First-principles data

With the Wannier-Mott model (on r2SCAN's masses and permittivity), we obtain for CdZn3S4 (P-43m) (remark: by the Wannier-Mott model) a first singlet exciton binding energy using G0W0 levels of 0.0571 eV.